Computed values

* triclinic Mg2Cd2AsSe2I (P1): rSCAN (remark: doubtful: it includes the strain energy of another functional's geometry) alloy formation enthalpy from the I-4 parent compounds Cd4AsSe2I and Mg4AsSe2I -7.062 meV per atom